Computed values

With rev-vdW-DF2, we obtain for MoH2(cyclo[C(CH2CH2)CHCHCHCH])(EtCp) adsorbed on Mo(110) a net Bader charge on the adsorbate of -1.61 e, a work function change on adsorption (one adsorbate per 1.75 nm²) of -0.96 eV and a highest harmonic wavenumber of the adsorbate of 3142 cm-1.
Calculations on SiMeCl3 adsorbed on Ru(0001), with a full layer of H in fcc hollows (molecular adsorbate, areal density 0.99 nm⁻²) with r²SCAN+rVV10 yield a net Bader charge on the adsorbate of -0.02 e and a work function change on adsorption of 0.05 eV.